First-principles data

At the r2SCAN level, NbRu6Ta2Ti3 (P4mm) shows a D(E) averaged from about 0.4 eV below to about 0.4 eV above EF of 0.986 states/eV per atom.
At the HSE06 level, the (111) surface of Mg6In2N (Fm-3m) (5.1 Å film) (remark: doubtful) shows a D(E) averaged from about 0.2 eV below to about 0.2 eV above EF of 0.415 states/eV per atom.
At the r2SCAN level, TaPd2Cu (P4/mmm) shows a D(E) averaged from about 0.4 eV below to about 0.4 eV above EF of 0.583 states/eV per atom.
According to r2SCAN, Ge2HfRh3 (P63/mmc) has a cell parameter a of 4.243 angstrom, a c-axis lattice parameter of 11.65 angstrom, a calculated density of 11.56 g/cc, an average nearest-neighbor distance of 2.574 angstrom and a minimum nearest-neighbour distance of 2.480 angstrom.
At the PBEsol level, the (11-20) surface of AgMnSe2 (R3m) (d_slab = 7.3 Å) (remark: not the ground state) shows an E_vac − E_CBM of 4.88 eV.
At the PET-MAD-S 1.6 (machine-learned potential) level, MgPtRhSc (F-43m) shows a bulk modulus of 127 GPa.
At the rSCAN level, Mg9Si5 (P63/m) shows a D(E) averaged from about 0.4 eV below to about 0.4 eV above EF of 0.073 states/eV per atom.
According to HSE06, Br2Cl2Cs2F2Ge (Fmmm) (remark: doubtful: the cell and its end members may not have kept one structure) has a ΔH_mix relative to Cs2GeF2Cl4 (I4/mmm) and Cs2GeF2Br4 (I4/mmm) of 1.981 meV atom⁻¹.
According to PBEsol+D3(BJ), CaGa4O7 (C2/c) has a calculated widest band gap in the vicinity of the Fermi level of 2.691 eV and a calculated energy gap between occupied and unoccupied states of 2.691 eV.
At the MS1 level, Cu4MgSc (F-43m) shows a D(E) averaged from about 0.4 eV below to about 0.4 eV above EF of 0.484 states/eV per atom.
At the LDA+SOC level, the (11-20) surface of As2CrSc (R-3m) (d_slab = 3.8 Å) shows a net magnetic moment μ of 0.70 Bohr magnetons per atom.
At the r2SCAN+D3(BJ) level, P substituting for Te (6-fold site) in a sheet of As4S3Te3 (1 in 6) (remark: doubtful) shows a workfunction of 6.01 eV.